DFT results

We ran r²SCAN+rVV10 on the reaction [C6H15O3Si]* + MoO2Cl2 → Cl* + [C6H15O3Si]MoO2Cl* at a full inhibitor layer of trimethoxy(propyl)silane (bound by Si(nPr)(OMe)3 → SiC6H15O3* + ½ H2; 1.9 per nm²) on bare Ru(0001) (1.57 nm² cell) (remark: not checked against measurements; other bonds change too) and found that its energy change of reaction from isolated reactants to adsorbed products is -1.44 eV.
When the MoSi2(10-11) surface reaction SiCl3I* → SiCl3* + I* (hexagonal crystal structure, Si-terminated slab) is calculated with optB88-vdW//rev-vdW-DF2 (remark: not checked against measurements; the surface itself rearranges), the reaction energy E_rxn, non-interacting separate adsorbates is -1.04 eV.
When cyclo[CH(SiCl2)CHCHCHCH]* → cyclo[CH(SiCl)CHCHCHCH]* + Cl* on Si-terminated C54-TiSi2(111) is calculated with rev-vdW-DF2 (remark: not checked against measurements), the reaction energy E_rxn, non-interacting separate adsorbates is 0.10 eV.
We ran optB88-vdW//rev-vdW-DF2 on the reaction Ta(Cp)* → Ta(cyclo[CCHCHCHCH])* + H* on N-terminated ε-TaN(10-11) (remark: this method puts whole depositions too far uphill) and found that its reaction energy E_rxn, non-interacting separate adsorbates is -0.40 eV.
When c-[C(CHC)CHCHCHCH]* → CHCHCHC(CH)CHC* on Rh(111) is calculated with rev-vdW-DF2 (remark: not checked against measurements), the reaction energy E_rxn, non-interacting separate adsorbates is 0.55 eV.
We ran r²SCAN+rVV10//rev-vdW-DF2 on the formation of Al(N(CH3)2)3Cl* and NiCl* from Al(N(CH3)2)3* and NiCl2* on the Al/Ni termination of NiAl(110) (remark: this method puts whole depositions too far uphill) and found that its reaction energy E_rxn, non-interacting separate adsorbates is 0.38 eV.
When the elementary step Al(C2H5)3* + RuCl2(CO)3* → Al(C2H5)3Cl* + RuCl(CO)3* on Al-terminated RuAl(100) is calculated with rev-vdW-DF2 (remark: this method puts whole depositions too far uphill; a pose with a barely broken bond is lower), the reaction energy E_rxn, non-interacting separate adsorbates is -0.43 eV.
When cleavage of Rh(CH2CHCH)(CO)2* into Rh(CO)2* and CH2CHCH* on MnP-type RhSi(011) terminated by Si (axis convention b < a < c) is calculated with r²SCAN+rVV10//rev-vdW-DF2 (remark: this method puts whole depositions too far uphill), the reaction energy E_rxn, non-interacting separate adsorbates is -0.35 eV.